DFT results

[r²SCAN+D3(BJ)] InGa5Se5S (Cm, #8), point defect Se_i^{×}, vs. pure elements, 36 atoms/cell: formation enthalpy = 2.2 eV